Computed values

With PBEsol ΔSCF on r²SCAN geometries, we obtain for the F_O–Hf_La pair in hexagonal La2O3 (P-3m1) (charge +2, on the O site with 6 La at 2.73 Å, atom: F with 5 La at 2.64 to 2.76 Å, 6 O at 2.96 to 3.19 Å and 1 Hf at 3.24 Å, part of the defect) (remark: such values missed their lab check, which had only other elements) a F 1s core-level binding energy shift relative to substitutional F on the O site in charge state +1 of -0.11 eV.
Calculations on an F atom (bonded to Pt of the surface; F-surface Pt 2.03 Å) of reacted ClF3 (split into ClF (on Pt) and 2 × F (on Pt)) on adsorbate-free Pt (111) facet (coverage 0.94 per nm²) with PBEsol ΔSCF on r²SCAN+rVV10 geometries (remark: not checked against measurements; other products may be lower) yield a ΔE_B(F 1s) + Φ(adsorbate-free surface), relative to the average over 3 F bonded to Cl in gaseous ClF3 of -5.21 eV.
Calculations on an F atom (bonded to Sn, and to Cu of the surface; one of 3 alike) of intact adsorbed SnF4 on adsorbate-free Cu (111) facet (coverage 1.14 per nm²) with r²SCAN ΔSCF on r²SCAN+rVV10 geometries (remark: not checked against measurements; partly dissociated, with a bond stretched by over 18%) yield a F 1s binding energy shift relative to F bonded to Sn in gas-phase SnF4 (work function of the adsorbate-free surface added) of -4.42 eV, a F 1s BE shift, initial-state part (adsorbate-free surface WF added, reference: F bonded to Sn in gas-phase SnF4) of -1.41 eV and an electronic relaxation part of the work-function-corrected fluorine 1s XPS shift vs. F attached to Sn in SnF4 vapour (Φ of the adsorbate-free surface added) of -3.01 eV.
With HSE06 ΔSCF on r²SCAN geometries, we obtain for the Be_Si–F_i pair in 4H-SiC (P6_3mc) (4H polytype, charge -1, on the Si site with 4 C at 1.89 to 1.90 Å, atom: F with 1 C at 1.46 Å and 1 Be at 1.54 Å, part of the defect) (remark: such values missed their lab check, which had only other elements) a F 1s core-level binding energy shift relative to substitutional F on the C site in charge state +1 of -1.23 eV.
Calculations on an F atom (in C5HF6O2; bonded to C; 3.2 Å above the adsorbate-free surface's top heavy atom; one of 3 alike) of reacted hexafluoroacetylacetone (enol) (split into C5HF6O2 (on Y) and H (on O)) on Y2O3(111) (bixbyite, fluorinated, bridging F at 3.1 nm⁻²) (coverage 0.52 per nm²) with r²SCAN ΔSCF on r²SCAN+rVV10 geometries (remark: not checked against measurements; other products may be lower) yield a core-level F 1s binding-energy shift relative to F bonded to C in gaseous Hhfac, a mean over 3 such atoms of -1.22 eV, an initial-state part of the F 1s shift (relative to F bonded to C in gaseous Hhfac, a mean over 3 such atoms) of -0.40 eV and a final-state (screening) part of the F 1s shift (relative to F bonded to C in gaseous Hhfac, a mean over 3 such atoms) of -0.82 eV.
With r²SCAN ΔSCF on r²SCAN+rVV10 geometries, we obtain for an F atom (bonded to Mo; 3.7 Å above the adsorbate-free surface's top heavy atom; one of 2 alike) of intact adsorbed MoF6 on uncovered (111) face of CoSi2 with a terminal silicon–cobalt–silicon trilayer (coverage 0.91 per nm²) (remark: not checked against measurements; partly dissociated, with a bond stretched by over 18%; at best metastable, as a reacted form is lower) a F 1s binding energy shift relative to F bonded to Mo in gas-phase MoF6 (work function of the adsorbate-free surface added) of -4.49 eV, a F 1s BE shift, initial-state part (adsorbate-free surface WF added, reference: F bonded to Mo in gas-phase MoF6) of -1.64 eV and an electronic relaxation part of the work-function-corrected fluorine 1s XPS shift vs. F attached to Mo in MoF6 vapour (Φ of the adsorbate-free surface added) of -2.85 eV.
Calculations on F on O's site next to Y on Hf's site in HfSiO4 (I41/amd) (charge 0, atom: F with 1 Si at 1.66 Å, 1 Y at 2.32 Å and 1 Hf at 2.47 Å, part of the defect) with PBEsol ΔSCF on r²SCAN geometries (remark: such values missed their lab check, which had only other elements) yield a F 1s core-level binding energy shift relative to substitutional F on the O site in charge state +1 of -0.33 eV.
With HSE06 ΔSCF on r²SCAN+rVV10 geometries, we obtain for an F atom (bonded to Mo; one of 3 alike) of intact adsorbed MoF6 on fluorinated wurtzite ZnO(10-10), with 11.9 F per nm² (coverage 0.75 per nm²) (remark: not checked against measurements; the surface is metastable, as it has a lower form; partly dissociated, with a bond stretched by over 18%; at best metastable, as a reacted form is lower; a bond of the surface opens; less sure, as electrons probably drifted into a level that the hole pulls down) an E_B(F 1s) − E_B(F 1s, F bonded to Mo in MoF6 gas) of -1.37 eV.
Calculations on Cl on O's site next to F on O's site in alpha-Al2O3 (R-3c) (charge -2, atom: F with 3 Al at 1.78 to 2.25 Å and 2 O at 2.09 to 2.17 Å, part of the defect) with PBEsol ΔSCF on r²SCAN geometries (remark: such values missed their lab check, which had only other elements) yield a F 1s core-level binding energy shift relative to substitutional F on the O site in charge state +1 of -3.89 eV.
Calculations on an F atom (in F3S, which has no bond to the surface; bonded to S; F-S 1.58 Å; one of 2 alike) of reacted SF6 (split into F3S (with no bond to the surface), 2 × F (on In) and F (on P)) on bare InP(110) (coverage 0.68 per nm²) with HSE06 ΔSCF on r²SCAN+rVV10 geometries (remark: not checked against measurements; other products may be lower; less sure, as electrons probably drifted into a level that the hole pulls down) yield an E_B(F 1s) − E_B(F 1s, F bonded to S in SF6 gas) of -1.97 eV.
With PBEsol ΔSCF on r²SCAN+rVV10 geometries, we obtain for an F atom (bonded to C; one of 6 alike) of intact adsorbed hexafluoroacetylacetone (enol) on hydroxylated monoclinic HfO2(-111), with 2.3 terminal OH, 2.3 bridging OH and 2.3 H2O per nm² (coverage 0.76 per nm²) (remark: not checked against measurements; at best metastable, as a reacted form is lower; a bond of the surface opens) a core-level F 1s binding-energy shift relative to F bonded to C in gaseous Hhfac, a mean over 6 such atoms of -1.83 eV.
Calculations on an F atom (in HF, which has no bond to the surface; bonded to H; accepting 2 H bonds from O, donating an H bond to O) of reacted atomic F (turned into HF (with H from the slab, with no bond to the surface)) on α-cristobalite SiO2(101) slab with single (Q3) silanols at a coverage of 4.9 nm⁻² (coverage 0.61 per nm²) with PBEsol ΔSCF on r²SCAN+rVV10 geometries (remark: not checked against measurements; other products may be lower; less sure, as electrons probably drifted into a level that the hole pulls down) yield an E_B(F 1s) − E_B(F 1s, F bonded to H in HF gas) of -2.29 eV.